Calculated properties

LAK + Landauer transport run on interstitial C at the Σ9(221)[1-10] STGB in CsCl-type RuAl, 3.75 at/nm² of solute (remark: the same calculation in r2SCAN missed its lab check on pure metals' clean boundaries; the solute changed the boundary's structure; may not be converged) finished: ΔγGB (specific resistance change from the clean GB) = 0.665 fΩ m², area-specific resistance = 1.57 fΩ m², mean probability of electron backscattering at the interface = 68.3 %, specific Landauer conductance (per unit area) = 0.4363 ×10¹⁵ S/m²
LDA + Landauer transport run on Mn at a (11-21)[1-100] STGB in hcp Ru, Ru-site substitution, solute areal density 2.39 nm⁻² (remark: the same calculation in r2SCAN missed its lab check on pure metals' clean boundaries; the functionals differ widely on the added resistance; what a magnetic solute adds depends strongly on the functional; may not be converged) finished: ΔγGB (specific resistance change from the clean GB) = 0.038 fΩ m², area-specific resistance = 0.433 fΩ m², mean probability of electron backscattering at the interface = 40.4 %, specific Landauer conductance (per unit area) = 0.9337 ×10¹⁵ S/m²
r2SCAN + Landauer transport run on W at the Σ3 (111)[1-10] symmetric tilt grain boundary in bcc Mo, Mo-site substitution, solute areal density 1.45 nm⁻² (remark: this method missed its lab check on pure metals' clean boundaries; the solute hardly binds there; the solute's site lies off the boundary plane; may not be converged) finished: ΔγGB (specific resistance change from the clean GB) = 0.007 fΩ m², area-specific resistance = 0.794 fΩ m², mean probability of electron backscattering at the interface = 49.0 %, specific Landauer conductance (per unit area) = 0.6171 ×10¹⁵ S/m²
LAK + Landauer transport run on C at the Σ27 (115)[1-10] symmetric tilt grain boundary in fcc Cu, interstitial impurity, 1.0 impurity atoms per nm² (remark: the same calculation in r2SCAN missed its lab check on pure metals' clean boundaries; may depend on the cell's size; may not be converged; the boundary changed form in its last relaxation) finished: ΔγGB (specific resistance change from the clean GB) = 0.119 fΩ m², area-specific resistance = 0.243 fΩ m², mean probability of electron backscattering at the interface = 21.5 %, specific Landauer conductance (per unit area) = 0.8839 ×10¹⁵ S/m²
PBEsol + Landauer transport run on interstitial O at the asymmetric 52.2° grain boundary (3 -4 0)/(2 -11 10) (Σ75) in fcc Ir, site ranked 2 of 132 from the most stable by a learned potential, 0.9 solute atoms per nm² (remark: the same calculation in r2SCAN missed its lab check on pure metals' clean boundaries) finished: ΔγGB (specific resistance change from the clean GB) = 0.007 fΩ m², area-specific resistance = 0.580 fΩ m², average probability that an electron coming from the (3 -4 0) grain is reflected = 54.6 %, average probability that an electron coming from the (2 -11 10) grain is reflected = 53.9 %, specific Landauer conductance (per unit area) = 0.9354 ×10¹⁵ S/m²
PBEsol + Landauer transport run on Ag at the Σ5 [001] symmetric tilt grain boundary with (210) boundary plane in fcc Rh, Rh-site substitution, solute areal density 6.19 nm⁻² (remark: the same calculation in r2SCAN missed its lab check on pure metals' clean boundaries; may not be converged) finished: ΔγGB (specific resistance change from the clean GB) = 0.229 fΩ m², area-specific resistance = 0.547 fΩ m², mean probability of electron backscattering at the interface = 56.2 %, specific Landauer conductance (per unit area) = 1.027 ×10¹⁵ S/m²
PBEsol + Landauer transport run on S_Sc substitution at the Σ5 (210)[001] STGB in Cu3Au-type Al3Sc, 2.68 at/nm² of solute (remark: the same calculation in r2SCAN missed its lab check on pure metals' clean boundaries; may not be converged) finished: ΔγGB (specific resistance change from the clean GB) = 0.64 fΩ m², area-specific resistance = 2.12 fΩ m², mean probability of electron backscattering at the interface = 55.1 %, specific Landauer conductance (per unit area) = 0.2601 ×10¹⁵ S/m²
PBEsol + Landauer transport run on interstitial H at the (011) twin boundary in C54 TiSi2, 0.88 solute atoms per nm², with a the shortest axis and c the longest (remark: the same calculation in r2SCAN missed its lab check on pure metals' clean boundaries) finished: ΔγGB (specific resistance change from the clean GB) = -0.024 fΩ m², area-specific resistance = 0.754 fΩ m², mean probability of electron backscattering at the interface = 31.6 %, specific Landauer conductance (per unit area) = 0.4184 ×10¹⁵ S/m²